Simulation summary

Q: What does HSE06+BSE give for C-type Lu₂Si₂O₇ (+1.12% shear strain between [001] and [010]) (remark: doubtful)?
A: The binding energy of the first direct exciton is 1.012 eV, the energy of the lowest optically active exciton is 5.494 eV and the n at 589 nm including e–h interaction is 1.844.
Measurements on Lu2Si2O7 (C2/m) find a refractive index of 1.74 (Ce-doped).

Task: estimate the evGW0@r2SCAN result for PbZn₅S₄Te₂ in R3.
Answer: photon energy at which the absorption coefficient reaches 10 μm⁻¹ 3.772 eV, reflectance at 589 nm 19.86 %, real part of the complex refractive index at 589 nm 2.608, absorption index k at 589 nm 0.000, real part of the complex refractive index at 193 nm 2.350 and absorption index k at 193 nm 1.888

Task: estimate the PBEsol result for RuCoNi₂Si₈ in R3̄m (-3% uniaxial strain along [1-100]).
Answer: V/N 13.1 Å³ per atom

Task: estimate the PBEsol result for BaCr₂O₅ in Pmmn.
Answer: computed smallest direct gap 0.232 eV

Task: estimate the r2SCAN result for Ti₃MoPd₂ in P3̄m1 (at 12 GPa).
Answer: computed electronic band gap 0.00 eV

Q: What does PBEsol+DMFT give for NbIrSi in F4̄3m?
A: The computed electronic band gap is 0.53 eV.

Task: estimate the HSE06 result for Ni₂AuCuSn₄ in P3̄1m (remark: doubtful: it includes the strain energy of another functional's geometry).
Answer: formation enthalpy -0.19 eV per atom

Task: estimate the mTASK result for HfFe₂Pd₉ in P4/mmm (+2% biaxial strain in the (110) plane).
Answer: net magnetic moment μ 0.77 μB/atom

Q: What does PBEsol+D3 give for Li₅AgO₄ in C2/m?
A: The V/N is 10.1 Å³ per atom.

Task: estimate the r2SCAN+rVV10 result for TiSn₂PtS₈ in Cm.
Answer: formation enthalpy -0.79 eV per atom

Task: estimate the PBEsol result for scheelite ScVO₄ (+0.5% biaxial strain in the (001) plane).
Answer: strain energy per atom 0.485 meV/atom and average in-plane normal stress (+ tensile, − compressive) 1.672 GPa

Q: What does r2SCAN give for ordered Ba₀.₅Sr₀.₅Ni₃ in R3̄m (at 2 GPa)?
A: The electronic density of states near the Fermi level (within about 0.2 eV) is 0.827 states/eV per atom.

Q: What does HSE06 give for RbMgCrBr₆ in P312?
A: The net magnetic moment μ is 0.33 μB/atom.

Task: estimate the SevenNet-0 (machine-learned potential) result for BaCuMnTe₃ in P2₁/m.
Answer: V/N 29.7 Å³ per atom

Q: What does r2SCAN+D3(BJ) give for C4H4I2HgN2 in C2/c?
A: The volumetric mass density is 4.068 g/cm3, the average nearest-neighbor distance is 1.494 Å, the cell parameter a is 10.57 Å, the unit-cell edge length b is 13.82 Å, the length of lattice vector c is 7.811 Å and the lattice parameter β (conventional cell) is 130.1 deg.

Task: estimate the PET-OMat-S (machine-learned potential) result for La2Nb2C3 in C2/m.
Answer: bulk elastic modulus 111 GPa